Relaxed structures from a DFT study of Al(CH3CH(CH2)CH3)3 adsorbed on Al/Sc-terminated Al3Sc(111) precovered with 6.9 Cl per nm²

They can include metastable forms and reference structures, such as a clean host or a free molecule. Learned potentials proposed many of the starting structures, and made any amorphous part.

A slab (Al85C12Cl14H27Sc28), relaxed in rev-vdW-DF2 with the first 56 atoms held:
166
Lattice="15.3199 0 0 -7.66 13.2674 0 0 0 27.5" pbc="T T F"
Sc 0 0 6
Al 7.66 0 6
Al 2.736 0.948 6
Al 10.396 0.948 6
Sc 5.471 1.895 6
Al 13.131 1.895 6
Al 0.547 2.843 6
Al 8.207 2.843 6
Al 3.283 3.791 6
Sc 10.943 3.791 6
Al -1.641 4.738 6
Al 6.019 4.738 6
Sc 1.094 5.686 6
Al 8.754 5.686 6
Al -3.83 6.634 6
Al 3.83 6.634 6
Al -1.094 7.581 6
Sc 6.566 7.581 6
Al 1.641 8.529 6
Al 9.301 8.529 6
Sc -3.283 9.477 6
Al 4.377 9.477 6
Al -0.547 10.424 6
Al 7.113 10.424 6
Al -5.471 11.372 6
Sc 2.189 11.372 6
Al -2.736 12.32 6
Al 4.924 12.32 6
Al 6.019 0.316 8.364
Al 13.678 0.316 8.364
Al 1.094 1.264 8.364
Sc 8.754 1.264 8.364
Al 3.83 2.211 8.364
Al 11.49 2.211 8.364
Sc -1.094 3.159 8.364
Al 6.566 3.159 8.364
Al 1.641 4.107 8.364
Al 9.301 4.107 8.364
Sc 4.377 5.054 8.364
Al 12.037 5.054 8.364
Al -0.547 6.002 8.364
Al 7.113 6.002 8.364
Al 2.189 6.95 8.364
Sc 9.848 6.95 8.364
Al -2.736 7.897 8.364
Al 4.924 7.897 8.364
Sc 0 8.845 8.364
Al 7.66 8.845 8.364
Al -4.924 9.793 8.364
Al 2.736 9.793 8.364
Al -2.189 10.74 8.364
Sc 5.471 10.74 8.364
Al 0.547 11.688 8.364
Al 8.207 11.688 8.364
Sc -4.377 12.636 8.364
Al 3.283 12.636 8.364
Al -0.532 1.566 10.665
Al 7.098 1.588 10.707
Al 9.873 2.536 10.724
Al 12.572 3.49 10.738
Sc -2.164 6.316 10.658
Al 5.477 6.332 10.71
Al 0.562 7.249 10.746
Al 8.199 7.24 10.672
Al -1.639 9.18 10.747
Al 6.034 9.179 10.735
Al 1.113 10.143 10.677
Al -3.83 11.015 10.707
Al 4.394 0.644 10.784
Sc 12.074 0.646 10.771
Sc 2.16 2.531 10.761
Al 4.934 3.481 10.777
Al -0.012 4.426 10.77
Al 2.738 5.376 10.79
Al 10.393 5.39 10.792
Al -4.35 8.187 10.752
Sc 3.284 8.217 10.796
Sc 8.768 10.064 10.778
Al 3.817 11.061 10.761
Al 6.589 12.025 10.751
Al -6.016 12.952 10.764
Al 1.643 12.963 10.767
Sc 7.663 4.424 10.851
Sc -1.099 12.002 10.87
Al 10.401 0.939 13.03
Al 8.257 2.681 12.979
Al 3.335 3.82 13.048
Al -1.717 4.73 13.029
Al -3.801 6.637 13.015
Al -1.111 7.59 12.992
Sc 6.599 7.617 13.045
Al 1.528 8.574 13.03
Al -5.439 11.404 13.036
Al 2.742 0.976 13.09
Al 13.203 2.017 13.091
Al 0.416 2.874 13.058
Al 9.375 8.367 13.105
Al 4.393 9.502 13.098
Al 7.118 10.46 13.057
Al 4.95 12.294 13.076
Al -2.88 12.371 13.12
Sc 0.006 0.032 13.178
Al 7.736 0.052 13.16
Sc 5.485 1.935 13.235
Sc 10.895 3.825 13.209
Sc 1.085 5.707 13.179
Al 3.949 6.624 13.182
Sc -3.257 9.467 13.18
Al -0.507 10.316 13.159
Sc 2.192 11.366 13.193
Al 5.989 4.854 13.301
Al 8.724 5.784 13.261
Cl 11.717 2.128 14.982
Cl 1.61 3.855 14.954
Cl -0.818 6.153 14.95
Cl 2.354 7.117 14.968
Cl 6.878 9.208 15.037
Cl -5.094 9.576 15.004
Cl 5.279 0.198 15.133
Cl 1.661 0.497 15.114
Cl 3.504 10.249 15.125
Cl 6.043 12.721 15.107
Cl 6.08 3.489 15.194
Cl 9.516 4.717 15.241
Cl -1.698 10.031 15.153
Cl 0.915 12.466 15.158
H 7.182 6.366 16.364
H 11.108 6.67 16.583
H 8.958 2.068 16.829
H 12.095 4.304 16.894
H 4.82 5.823 16.977
H 5.088 7.589 16.959
H -2.636 7.332 17.086
C 6.878 6.407 17.434
H -1.679 4.941 17.505
C 5.364 6.648 17.465
C -3.611 6.979 17.457
H 10.525 2.303 17.611
H 6.585 4.274 17.722
H 7.286 8.547 17.686
C 9.437 2.429 17.762
C 12.62 4.652 17.8
H 8.708 7.507 17.932
H -4.122 7.835 17.924
H 1.707 12.895 17.906
H 7.107 0.92 18.01
Al 9.112 4.371 18.054
C 7.251 5.069 18.099
C 7.621 7.578 18.085
C 11.873 5.821 18.446
H 12.697 3.795 18.488
H 5.007 6.709 18.507
C 9.655 0.134 18.841
H 10.752 0.223 18.85
C 8.988 1.513 18.924
C 7.464 1.364 18.956
C 10.522 5.382 19.039
H 6.955 2.332 19.079
H 7.005 5.155 19.181
H 7.437 7.585 19.172
H -2.812 6.195 19.273
H 10.035 6.256 19.509
H 1.697 12.755 19.682
H 7.141 0.707 19.777
H 9.304 1.967 19.886
H 10.731 4.684 19.88
